PET-OMAD-S (machine-learned potential) gives ZrVAg (space group P4/nmm) an elastic stiffness coefficient c44 of 23.40 GPa, a Poisson's ratio (Voigt–Reuss–Hill average) of 0.416, a longitudinal acoustic velocity (polycrystalline average) of 4.216 km/s, a transverse acoustic velocity vT in polycrystalline form of 1.601 km/s and a Debye temperature from elastic wave velocities of 209.8 K.
r²SCAN predicts that Cu₃AsTe₂Se₂ (space group C2) (+3% uniaxial deformation along [001]) (remark: without LO-TO splitting) has a maximum zone-center phonon frequency (no LO-TO splitting) of 205 cm-1.
PBEsol predicts that Lu4S3O4 (space group Amm2) has a theoretical band gap of 1.73 eV.
WC gives Cs₂PdTe₂ (space group Immm) an effective mass of electrons of 0.62 m0.
PBEsol gives MgCd3S2Te2 (space group P3m1) a wavenumber of the lowest-lying optical phonon at the Brillouin zone centre (negative if imaginary) of 24.54 cm-1.
vdW-DF3-opt2 gives SrIr₂As₂ (space group I4/mmm) an E_form of -0.57 eV/atom.
PET-OMat-S (machine-learned potential) predicts that La₂Co₂O₃S₂ (space group I4/mmm) (remark: not the ground state; without LO-TO splitting) has a maximum zone-center phonon frequency (no LO-TO splitting) of 454 cm-1.
HSE06 gives Na2B2ZrO6 (space group R-3m) a theoretical band gap of 5.15 eV.
PBEsol gives Ta₂VC (space group P6₃/mmc) a ρ_calc of 12.71 g/cm³, an average nearest-neighbor distance of 2.334 Å, an a of 3.020 Å, a c-axis length of 14.05 Å and a mean V-site bond distance (CN = 12) of 2.920 Å.
r²SCAN predicts that TaNbAsBi (space group Pc) has a ρ_calc of 11.43 g/cm³, an average nearest-neighbor distance of 2.679 Å, an a of 5.159 Å, a cell length b of 5.164 Å, a c-axis length of 6.606 Å and a β angle of the conventional unit cell of 112.9 °.
SOGGA predicts that Al₃PAsSb (space group Cm) has a harmonic average of the effective mass of holes over crystal directions of 0.237 m0.
PET-MAD-S 1.6 (machine-learned potential) gives Zr2TiVAs2 (space group Immm) an atomic volume of 17.3 Å3/atom.